Simulation summary

compound & case & theory & ΔE_ZPE of the intrinsic activation barrier (adsorbed state → TS) [eV] & ZPE(TS) − ZPE(separated reactants) [eV] & ΔZPE_ads before reaction [eV] & zero-point vibrational energy (ZPVE) correction to the reaction energy of the product relative to the separated reactants [eV] \\
\hline
Cl-terminated Si(001)-(2×1) except at the reaction site & reaction AsH3(g) → AsH2* + H* (dissociative adsorption) at the two atoms of one dimer (bare Si and bare Si), 2.36 nm² cell & r2SCAN+rVV10 & -0.09 & 0.00 & 0.09 & 0.07 \\